Calculated properties

compound; system; functional; remark; result
Sr-doped polar orthorhombic ZrO2 (Pca2₁) with Sr on 3.12% of cation sites and charge-compensating vacancies on 1.56% of O sites; (001) film at +1% biaxial strain, one quasi-random Zr31SrO63 cell; r²SCAN+rVV10; -; "effective coordination number of strontium 6.3; mean bond distance of Sr to its bonded neighbours 2.453 Å; effective coordination number of zirconium 6.6; mean bond distance of Zr to its bonded neighbours 2.149 Å; effective coordination number of oxygen 3.3; mean bond distance of O to its bonded neighbours 2.151 Å"
tetragonal P42/nmc HfO2 with Sr substituting 3.12% of the cation sites and charge-compensating vacancies on 1.56% of the O sites; clamped to the polar phase's (111) plane at -3% biaxial strain, in its own lowest orientation, one quasi-random Hf31SrO63 cell; r²SCAN+rVV10; the tetragonal cell is distorted, and is tetragonal only on average; "effective coordination number of strontium 6.6; mean bond distance of Sr to its bonded neighbours 2.434 Å; effective coordination number of hafnium 6.4; mean bond distance of Hf to its bonded neighbours 2.118 Å; effective coordination number of oxygen 3.3; mean bond distance of O to its bonded neighbours 2.124 Å"
tetragonal P42/nmc Hf0.5Zr0.5O2 with Sr substituting 6.25% of the cation sites and charge-compensating vacancies on 3.12% of the O sites; clamped to the polar phase's (111) plane at +2% biaxial strain, in its own lowest orientation, one quasi-random Hf15Zr15Sr2O62 cell; r²SCAN+rVV10; the tetragonal cell is distorted, and is tetragonal only on average; "effective coordination number of strontium 7.3; mean bond distance of Sr to its bonded neighbours 2.484 Å; effective coordination number of hafnium 6.4; mean bond distance of Hf to its bonded neighbours 2.129 Å; effective coordination number of zirconium 6.8; mean bond distance of Zr to its bonded neighbours 2.164 Å"
anatase TiO2 with 1 Sr for Ti and 1 O vacancy in 16 formula units; lowest arrangement found, stress-free, space group Pm; r²SCAN+rVV10; not checked against measurements; "Sr effective coordination number 5.8; maximum deviation of strontium from its ideal crystallographic position 0.05 Å; maximum deviation of oxygen from its ideal crystallographic position 0.78 Å"
tetragonal P42/nmc HfO2 with Sr substituting 6.25% of the cation sites and charge-compensating vacancies on 3.12% of the O sites; clamped to the polar phase's (111) plane at +2% biaxial strain, in its own lowest orientation, one quasi-random Hf30Sr2O62 cell; r²SCAN+rVV10; the tetragonal cell is distorted, and is tetragonal only on average; "effective coordination number of strontium 7.1; mean bond distance of Sr to its bonded neighbours 2.482 Å; effective coordination number of hafnium 6.5; mean bond distance of Hf to its bonded neighbours 2.133 Å; effective coordination number of oxygen 3.3; mean bond distance of O to its bonded neighbours 2.141 Å"
perovskite SrTiO3 supercell of 4 formula units with 2 Sr replaced by La and another 1 Sr removed; lowest arrangement found, stress-free, space group Amm2; r²SCAN+rVV10; not checked against measurements; "Sr effective coordination number 10.9; maximum deviation of strontium from its ideal crystallographic position 0.06 Å; average Ti–ligand bond length 1.944 Å; minimum bond length around Ti 1.876 Å; Ti effective coordination number 5.8; maximum deviation of titanium from its ideal crystallographic position 0.09 Å"
Ba-doped SrTiO3 perovskite (3 Ba replacing Sr per 4 f.u.); lowest arrangement found, (001) film clamped to the lattice of LaNiO3, space group P4mm; r²SCAN+rVV10; "not checked against measurements; for one orientation of the dopants"; "Sr effective coordination number 10.2; maximum deviation of strontium from its ideal crystallographic position 0.32 Å; average Ti–ligand bond length 1.894 Å; minimum bond length around Ti 1.799 Å; Ti effective coordination number 4.9; maximum deviation of titanium from its ideal crystallographic position 0.35 Å"
tetragonal (P42/nmc) Hf0.5Zr0.5O2 with Sr on 3.12% of the cation sites and compensating vacancies on 1.56% of the O sites; clamped to the polar phase's (111) plane at 0% biaxial strain, in its own lowest orientation, one quasi-random Zr16Hf15SrO63 cell; r²SCAN+rVV10; -; "effective coordination number of strontium 7.3; mean bond distance of Sr to its bonded neighbours 2.470 Å; effective coordination number of hafnium 6.5; mean bond distance of Hf to its bonded neighbours 2.131 Å; effective coordination number of zirconium 6.6; mean bond distance of Zr to its bonded neighbours 2.149 Å"